First-principles data

Cl-covered Si(110), reaction SiH4(g) + Cl* → H* + SiH3Cl(g) (exchange with a surface group; the two bonds swap partners) at a surface Si atom, 1.25 nm² cell by transition-state theory on ωB97M-V//r²SCAN+rVV10 with a CCSD(T) cluster correction (remark: not checked against measurements; includes the strain of a crowded layer) => log10 of the number of barrier crossings per second per free site from the gas at 1 Torr, 400 °C -15.0, log10 of the number of barrier crossings per second per free site from the gas at 1 Torr, 600 °C -11.0, log10 of the number of barrier crossings per second per free site from the gas at 1 Torr, 800 °C -8.4, log10 of the number of barrier crossings per second per free site from the gas at 1 Torr, 1000 °C -6.6
α-cristobalite SiO2(101) with 4.9 single silanols per nm², etch step (*O)3Si(OH) + HF(g) → (*O)2SiF(OH) + *OH (HF breaking the Si-O back bond, with a neighbouring group of the surface as the proton's relay), 1.63 nm² cell by transition-state theory on HSE06-D3(BJ)//r²SCAN+rVV10 (remark: r2SCAN+rVV10 missed its lab check on barriers; a lower path may exist) => common logarithm of the reaction frequency per free site in s⁻¹ at 250 °C, gas supplied at 1 Torr -12.9, common logarithm of the reaction frequency per free site in s⁻¹ at 600 °C, gas supplied at 1 Torr -7.1, common logarithm of the elementary-step rate constant in s⁻¹ at 25 °C, referenced to the adsorbed state -24.3, common logarithm of the elementary-step rate constant in s⁻¹ at 250 °C, referenced to the adsorbed state -8.7, common logarithm of the elementary-step rate constant in s⁻¹ at 600 °C, referenced to the adsorbed state -0.5